{"formula": "ZrTaIr2", "sg": "P4/mmm", "case": "(110) slab, 8.4 Å film", "xc": "HSE06", "remark": "doubtful: it includes the strain energy of another functional's geometry", "surface energy [J m⁻²]": 2.52}
{"formula": "Sc2CoIn", "sg": "P4/mmm", "case": "(110) slab, 6.7 Å film", "xc": "PBEsol", "surface energy [J m⁻²]": 1.43}
{"formula": "InAl3PAs3", "sg": "R3m", "case": "(11-20) slab, 10.1 Å film", "xc": "PET-OMAD-S (machine-learned potential)", "surface energy [J m⁻²]": 0.75}
{"formula": "Fr2Se", "sg": "Fm-3m", "case": "(110) slab, 6.0 Å film", "xc": "GAM", "surface energy [J m⁻²]": 0.14}
{"formula": "FrNa2AsS4", "sg": "I-42m", "case": "(100) slab, 10.8 Å film", "xc": "r2SCAN+D3(BJ)", "surface energy [J m⁻²]": 0.36}
{"formula": "BaGa", "sg": "I4/mmm", "case": "(100) slab, 3.7 Å film", "xc": "SevenNet-0 (machine-learned potential)", "surface energy [J m⁻²]": 0.44}
{"formula": "AuAl", "sg": "P4/nmm", "case": "(101) slab, 8.8 Å film", "xc": "HSE06", "remark": "doubtful: it includes the strain energy of another functional's geometry", "surface energy [J m⁻²]": 1.14}
{"formula": "Mg2YAu", "sg": "Cmcm", "case": "(100) slab, 10.9 Å film", "xc": "r2SCAN+SOC", "remark": "doubtful: it includes the strain energy of another functional's geometry", "surface energy [J m⁻²]": 1.13}
{"formula": "Co2Cu5", "sg": "R-3m", "case": "(11-20) slab, 5.0 Å film", "xc": "MEAM (force field)", "surface energy [J m⁻²]": 1.58}
{"formula": "Cd3Zn2Te5", "sg": "I-4m2", "case": "(100) slab, 8.9 Å film", "xc": "HSE06", "surface energy [J m⁻²]": 0.24}
{"formula": "Co2GaAl", "sg": "Fm-3m", "case": "(110) slab, 6.0 Å film", "xc": "HSE06", "remark": "doubtful: it includes the strain energy of another functional's geometry", "surface energy [J m⁻²]": 2.20}
{"formula": "Ti4AlSiN2", "sg": "P-6m2", "case": "(11-20) slab, 5.9 Å film", "xc": "HSE12s", "remark": "doubtful: it includes the strain energy of another functional's geometry", "surface energy [J m⁻²]": 2.29}
{"formula": "Ruddlesden–Popper NaLaTiO4", "case": "(100) slab, 5.6 Å film", "xc": "r2SCAN+D3(BJ)", "surface energy [J m⁻²]": 1.25}
{"formula": "PdSn", "sg": "P63/mmc", "case": "(10-10) slab, 14.1 Å film", "xc": "r2SCAN+rVV10", "surface energy [J m⁻²]": 1.24}
{"formula": "In4PAs3", "sg": "R-3m", "case": "(10-10) slab, 5.7 Å film", "xc": "SG4", "remark": "doubtful: it includes the strain energy of another functional's geometry", "surface energy [J m⁻²]": 0.55}
{"formula": "Pd2Ag5", "sg": "C2/c", "case": "(001) surface, 7.3 Å film", "xc": "EAM (force field)", "surface energy [J m⁻²]": 1.30}
{"formula": "Zn4SSe3", "sg": "P3m1", "case": "(11-20) surface, 7.9 Å film", "xc": "PBEsol", "surface energy [J m⁻²]": 0.37}
{"formula": "Ta4C2N", "sg": "R-3m", "case": "(11-20) surface, 4.7 Å film", "xc": "BEEF-vdW", "remark": "doubtful: it includes the strain energy of another functional's geometry", "surface energy [J m⁻²]": 3.11}
{"formula": "Sc3Ru3Ge2Si", "sg": "P-62m", "case": "(10-10) slab, 17.9 Å film", "xc": "WC", "remark": "doubtful: it includes the strain energy of another functional's geometry", "surface energy [J m⁻²]": 2.19}
{"formula": "PtNi2Ga", "sg": "I-4m2", "case": "(100) surface, 5.6 Å film", "xc": "LDA", "remark": "doubtful: it includes the strain energy of another functional's geometry", "surface energy [J m⁻²]": 2.26}
{"formula": "YNiO3", "sg": "Pnma", "case": "(100) slab, 11.0 Å film", "xc": "PET-OMat-S (machine-learned potential)", "surface energy [J m⁻²]": 1.25}
{"formula": "ZrNbNiP", "sg": "P21/m", "case": "(010) slab, 5.3 Å film", "xc": "PBEsol", "surface energy [J m⁻²]": 2.49}
{"formula": "Zr2PdH2", "sg": "I4/mmm", "case": "(100) slab, 4.7 Å film", "xc": "PET-MAD-S 1.6 (machine-learned potential)", "surface energy [J m⁻²]": 1.84}
{"formula": "TaRu5Si4", "sg": "P4/mmm", "case": "(101) surface, 8.6 Å film", "xc": "MACE-MPA-0 (machine-learned potential)", "surface energy [J m⁻²]": 2.56}